Simulation summary

Calculations on Ni3Ge5Si [P3m1] with DFT (r2SCAN) yield a shear modulus of 40 GPa and a Young's modulus of 108 GPa.

With DFT (r2SCAN), we obtain for Ti3HfPb4O12 [I4mm] a shear modulus of 46 GPa and a Young's modulus of 118 GPa.

Calculations on LiB2PN4 [I-42m] with DFT (r2SCAN) yield a shear modulus of 219 GPa and a Young's modulus of 521 GPa.

Calculations on PbSc2C MAX phase with DFT (r2SCAN) yield a shear modulus of 62 GPa and a Young's modulus of 152 GPa.

Calculations on Be4CdTe5 [Imm2] with r2SCAN+rVV10 yield a shear modulus of 33 GPa and a Young's modulus of 84 GPa.

With r2SCAN+rVV10, we obtain for Al16Sb19 [R3] a shear modulus of 28 GPa and a Young's modulus of 72 GPa.

With r2SCAN+rVV10, we obtain for Hf3ScCsN5 [C2/m] a shear modulus of 26 GPa and a Young's modulus of 67 GPa.

Calculations on NiLa2GeO6 [R-3] with r2SCAN+U yield a shear modulus of 74 GPa and a Young's modulus of 195 GPa.

Calculations on Ir12Zn7Al4Si [P-3m1] with DFT (r2SCAN) yield a shear modulus of 118 GPa and a Young's modulus of 305 GPa.

Calculations on V11HfO18 [P1] with DFT (r2SCAN) yield a shear modulus of 95 GPa and a Young's modulus of 249 GPa.

With r2SCAN+U+rVV10, we obtain for CuLiO2 [P2_1/m] a shear modulus of 51 GPa and a Young's modulus of 128 GPa.

Calculations on SnHfO3 [P2_1/c] with DFT (r2SCAN) yield a shear modulus of 48 GPa and a Young's modulus of 115 GPa.

With r2SCAN+rVV10, we obtain for Sc3CsTe4 [R-3m] a shear modulus of 25 GPa and a Young's modulus of 63 GPa.

With DFT (r2SCAN), we obtain for CsGaSb4 [Pnma] a shear modulus of 16 GPa and a Young's modulus of 39 GPa.

With DFT (r2SCAN), we obtain for PdNiSi2 [P2_1/m] a shear modulus of 74 GPa and a Young's modulus of 193 GPa.

Calculations on PbLi2TeO6 [R3] with r2SCAN+rVV10 yield a shear modulus of 32 GPa and a Young's modulus of 84 GPa.

Calculations on In2PtO4 [P2_1/c] with r2SCAN+rVV10 yield a shear modulus of 60 GPa and a Young's modulus of 161 GPa.

With r2SCAN+rVV10, we obtain for HgZnGa3As3Se2 [Cm] a shear modulus of 34 GPa and a Young's modulus of 87 GPa.

With r2SCAN+rVV10, we obtain for NiTb18Pb8I18 [P-3m1] a shear modulus of 11 GPa and a Young's modulus of 29 GPa.

Calculations on InSe [Pnnm] with DFT (r2SCAN) yield a shear modulus of 18 GPa and a Young's modulus of 43 GPa.

With DFT (r2SCAN), we obtain for 4H-BaRuO3 [P63/mmc] a shear modulus of 61 GPa and a Young's modulus of 155 GPa.

With r2SCAN+rVV10, we obtain for Mo2WTa2O14 [P-1] a shear modulus of 39 GPa and a Young's modulus of 84 GPa.

Calculations on Zr2Lu2CsN5 [R-3m] with DFT (r2SCAN) yield a shear modulus of 87 GPa and a Young's modulus of 219 GPa.

Calculations on SbTe2 [C2/m] with r2SCAN+rVV10 yield a shear modulus of 9 GPa and a Young's modulus of 25 GPa.